Computed values

r2SCANh run on Na₂LiAs [P6₃/mmc] finished: magnetic moment = 0.00 μ_B/atom
GGA-PBE run on trigonal rubidium hexafluorogermanate finished: formation energy per atom = -2.74 eV per atom
r2SCAN+rVV10 run on Sr₃Mn₅As₄Se₂ [Cm] finished: crystal density = 4.82 g/cm^3, cohesive energy E_c = 3.97 eV per atom
r2SCAN+rVV10 run on TlReOCl₅ [Cc] finished: magnetic moment = 0.00 μ_B/atom
r2SCAN meta-GGA run on LaPtGe [P6₃/mmc] finished: volume per atom = 23.1 A^3/atom
r2SCAN with spin-orbit coupling run on cubic antiperovskite rubidium auride oxide finished: signed inversion gap at the r2SCAN level (positive if normal, negative if inverted) = 0.28 eV
r2SCAN meta-GGA run on Ag₂FeO₃ [C2] finished: largest atomic magnetic moment = 3.78 μ_B, magnetization = 0.00 T, energy gain of the FM state over the most stable alternative spin configuration = -4 meV per magnetic atom
PBE0 run on vaterite LuBO3 [C2/c] finished: formation energy per atom = -3.23 eV per atom
r2SCAN, with faces that a learned potential relaxed and DFT didn't run on EuSiF6 [R-3m] finished: 5 nm particle formation energy from slabs optimized with a machine learning potential rather than DFT = -3.701 eV per atom
r2SCAN meta-GGA run on Li₃LuF₆ [R3] finished: volume per atom = 10.7 A^3/atom
GGA-PBE run on CsZn₂AlTe₄ [Ama2] finished: formation energy per atom = -0.61 eV per atom
r2SCAN meta-GGA run on gadolinium disilicide [I4₁/amd] finished: magnetic moment = 0.00 μ_B/atom
r2SCAN+rVV10 run on Li2CeSe3 [Cmmm] finished: volume per atom = 24.7 A^3/atom
r2SCAN meta-GGA run on Ca₃Ni₄Ga₄ [I4̄3m] finished: magnetic moment = 0.00 μ_B/atom
r2SCAN meta-GGA run on Th2MnSi2 [P4/mbm] finished: magnetic moment = 0.00 μ_B/atom
r2SCAN+rVV10 run on CuFeO(OH)₂F [P2₁] finished: crystal density = 4.53 g/cm^3, cohesive energy E_c = 4.26 eV per atom